Simulation summary

half-Heusler TiNiPb by PBEsol (remark: doubtful) → orientationally averaged electronic relative permittivity ε_r,∞ 25.73, n_∞ (orientational average) 5.073
ScIrRh2 (P4/mmm) by RPA@r2SCAN → enthalpy of formation -0.6 eV/atom
MnFeCo3Ni3 (Cccm, #66) by HSE06 → near-Fermi-level density of states (DOS, window half-width ≈ 0.4 eV) 0.254 states/eV per atom, spin polarization ratio near the Fermi energy -17.90 %, max. atomic spin moment m_s 3.837 Bohr magnetons
VTaSiC3 (P3m1, #156) by PBEsol+SOC → near-Fermi-level density of states (DOS, window half-width ≈ 0.2 eV) 0.475 states/eV per atom
PtNi3Si2 (P-6m2, #187) by HSE12 → near-Fermi-level density of states (DOS, window half-width ≈ 0.2 eV) 0.287 states/eV per atom
CrW2CN2 (I4/mmm, #139) by r²SCAN → average volume per atom 10 Å³/atom
InCuTiCl6 (P312, #149), -0.75% (0001) biaxial strain by HSE06 → theoretical direct gap E_g,dir 1.543 eV
MgZnS2 (P-4m2, #115) by PBEsol → average volume per atom 21 Å³/atom